{"compound": "amorphous InGaZnO4", "system": "In atom (with a share of the trapped electrons; neighbours O at 2.14 and 2.33 Å; nearest metal Zn at 3.24 Å; 2.86 Å from the defect) at interstitial H (charge -1; as a hydroxyl; nearest metals Ga at 2.3 Å, In at 2.8 Å, In at 2.9 Å, In at 3.2 Å and In at 3.3 Å)", "method": "r2SCAN meta-GGA", "remark": "not checked against measurements; a learned potential made the glass; it may ionize in a larger cell; metals trap two of the electrons, and in HSE06 such forms are almost never as stable as charge +1; without the cell's charged background, about 0.2 eV higher per unit of positive charge; with the core hole its sign may differ", "ΔEB(In 1s, initial state) with respect to the pristine-film In average [eV]": -0.07, "initial-state In 1s core-level binding energy shift relative to the same atom in the defect-free structure [eV]": -0.67}